Simulation summary

the elementary step Rh(CH₂CHCH₂)₃* + O* ⟶ Rh(CH₂CHCH₂)₂(CH₂CHCH)* + OH* on O-precovered Rh(111) at 5.1 O per nm² (simulation cell of 1.57 nm² in the surface plane) was studied in r2SCAN+rVV10//rev-vdW-DF2 (remark: the same calculation in rev-vdW-DF2 missed its lab check on clean surfaces' barriers; the slab's lower magnetic state isn't used), where its activation energy relative to the separately adsorbed reactants equals 0.73 eV.
the CH₂CH + O → CH₂C + OH reaction with all species adsorbed on Mo(321) was studied in r2SCAN+rVV10//rev-vdW-DF2 (remark: the same calculation in rev-vdW-DF2 missed its lab check), where its activation energy relative to the separately adsorbed reactants equals 1.21 eV.
the reaction Ru(chd)(CO)3* + O* → Ru(cyclo[CH2CHCHCHCHCH])(CO)3* + OH* on Ru(0001) (chd: 1,3-cyclohexadiene) was studied in rev-vdW-DF2 (remark: this method missed its lab check), where its activation energy relative to the separately adsorbed reactants equals 1.74 eV.
Within RPBE//rev-vdW-DF2, EtCp + O → cyclo[C(CHCH₃)CHCHCHCH] + OH (all species adsorbed on Ir(211)) is found to have an activation energy relative to the separately adsorbed reactants of 1.81 eV.
Within rev-vdW-DF2, the elementary step Ti(C₂H₅)Br₃* + H* ⟶ TiBr₃* + C₂H₆* on Al-terminated γ-phase TiAl(110) (remark: this method missed its lab check; a much lower path may exist) is found to have an activation energy relative to the separately adsorbed reactants of 1.35 eV.
the reaction Ti(N(CH3)2)2Cl2* + H* → Ti(N(CH3)2)Cl2* + HN(CH3)2* on Al-terminated Al3Ti(110) was studied in r2SCAN+rVV10//rev-vdW-DF2 (remark: the same calculation in rev-vdW-DF2 missed its lab check), where its activation energy relative to the separately adsorbed reactants equals 1.36 eV.
Within r2SCAN+rVV10//rev-vdW-DF2, the reaction W(OH)Cl4* + H* → WCl4* + H2O* on W(110) (remark: the same calculation in rev-vdW-DF2 missed its lab check; only an estimate, as no saddle converged) is found to have an activation energy relative to the separately adsorbed reactants of 1.52 eV.
the CH₃CH(CH₃)NC(CH₃)O + O → CH₃C(CH₃)NC(CH₃)O + OH reaction with all species adsorbed on Cu(111) was studied in optB88-vdW//rev-vdW-DF2 (remark: the same calculation in rev-vdW-DF2 missed its lab check), where its activation energy relative to the separately adsorbed reactants equals 0.96 eV.